Computed values

formula & space group & theory & remark & result \\
\hline
La8Cu2Zn & C2/m, monoclinic & r2SCAN & - & avg. Bader charge (La) 0.63 e; avg. Bader charge (Cu) -1.69 e; avg. Bader charge (Zn) -1.63 e \\
Ba3ThSe7 & Imm2, orthorhombic & r²SCAN with spin–orbit coupling & - & valence-band spin splitting 71 meV; conduction-band spin splitting Δ_c 0.00 meV; k-linear conduction-band spin-splitting coefficient 0.06 eV Å \\
LiMn(SO4)F & P-1, triclinic & r²SCAN+U & - & splitting between the top valence band and the next same-spin band 0.03 eV \\
TiMo2Se4S2 & P3m1, trigonal & r²SCAN+rVV10 & - & formation enthalpy -0.95 eV atom⁻¹ \\
Na3Cr3MoO8 & C2/m & r²SCAN+U & - & nearest-neighbour Cr–O distance 2.00 Å; nearest-neighbour Mo–O distance 2.01 Å; nearest-neighbour Na–O distance 2.38 Å \\
MgPt5Zn2 & I4/mmm & r2SCAN & - & formation enthalpy -0.60 eV atom⁻¹ \\
TiNbSnN & P-6m2, hexagonal & r2SCAN & - & formation enthalpy -0.92 eV atom⁻¹ \\
MoCo2Ru & P4/mmm & r2SCAN & - & largest sphere-integrated spin magnetisation 1.33 μB; mean spin splitting ⟨ΔE_s⟩ of the filled bands (topmost 1 eV) 0.137 eV; average spin splitting within 1 eV above the conduction band minimum 0.16 eV; max. current spin polarization P_max 9 %; stabilization energy of the best altermagnetic state over the best competing magnetic state 8.4 meV per magnetic atom \\
BaSrAu2In2 & P-3m1 & r2SCAN & - & absolute value of eQV_zz/h at the indium nucleus 425 MHz; highest nuclear quadrupole resonance frequency of indium 70.9 MHz \\
MgRu2Sb & Fm-3m, cubic & r2SCAN & - & nearest-neighbour Mg–Ru distance 2.71 Å; nearest-neighbour Ru–Sb distance 2.71 Å \\
FeN & Pmmn, orthorhombic & r2SCAN & With all its spins parallel, the crystal lies 230 meV per spin above this order in r2SCAN, which is far less than in the model. So its spins don't follow the model, and none of these values can be relied on & Curie–Weiss θ -3350 K \\
Sr3Ag9Al2 & Immm & r2SCAN & - & unscreened Drude plasma energy 4.25 eV; lowest bare plasma energy over all polarisations 3.59 eV; ħω of the lowest plasmon 8.18 eV; Q_LSP (−ε′/ε″) at 633 nm 1.1; solar absorptivity of the opaque material 25 %; T_lum (film thickness 10 nm) 35 % \\